monoclinic HfGeSe₆ in C2/m
functional: r²SCAN+rVV10
number of 5d electrons per hafnium atom in filled states: 2.9
number of 4s electrons per germanium atom in filled states: 1.6
occupied Ge 4s band center relative to the valence band maximum: -8.12 eV
number of 4p electrons per germanium atom in filled states: 2.1
number of 4p electrons per selenium atom in filled states: 4.2
occupied Se 4p band center relative to the valence band maximum: -3.12 eV